1. cubic Y₂O₃ in Ia-3, interstitial Zn (Znᵢ): r2SCAN with HSE06 band edges (remark: a lower state may be missing; a further charge may be stable) maximum stable charge state, q_max 2 e
2. MgO, substitutional Au impurity at the Mg site (Au_Mg): DFT-HSE06 (remark: a further charge may be stable) maximum stable charge state, q_max 3 e, lowest charge state that is stable -1 e
3. t-ZrO₂, substitutional Ga impurity at the Zr site (Ga_Zr): r2SCAN with HSE06 band edges (remark: this method missed its lab check) maximum stable charge state, q_max 1 e
4. FeSi-type RuSi in P213, interstitial Cl: r2SCAN with HSE06 band edges (remark: a lower state may be missing; this method missed its lab check) maximum stable charge state, q_max 1 e, lowest charge state that is stable 0.00 e
5. wurtzite CdS in P6₃mc, substitutional Ag impurity at the Cd site (Ag_Cd): DFT-HSE06 (remark: a lower state may be missing; a further charge may be stable) maximum stable charge state, q_max 0.00 e, lowest charge state that is stable -1 e
6. cubic CeO₂, substitutional Ga impurity at the Ce site (Ga_Ce): r2SCAN with HSE06 band edges (remark: this method missed its lab check) maximum stable charge state, q_max 3 e, lowest charge state that is stable -1 e
7. 4H-SiC in P63mc, Ta on C's site, on the 2a site with 4 Si neighbours at a mean 1.89 Å: r2SCAN with HSE06 band edges (remark: a further charge may be stable) maximum stable charge state, q_max 3 e, lowest charge state that is stable -1 e
8. GaSb, substitutional P impurity at the Ga site (P_Ga): DFT-HSE06 (remark: a charge may not be stable) maximum stable charge state, q_max 2 e